compound; symmetry; method; result
Cs11Sb3O13; Pm; r²SCAN; calculated electronic band gap 1.19 eV
Bi3SbS6; P21/m; r²SCAN+rVV10; K_0 34 GPa
Al₇Cu₂₄Sb(011); Amm2, orthorhombic; r²SCAN; surface energy γ 1.35 J m⁻²
AuCo₂PtTa₃; Cmmm, orthorhombic; r²SCAN; "modulus of rigidity 48 GPa; modulus of elasticity in tension 134 GPa"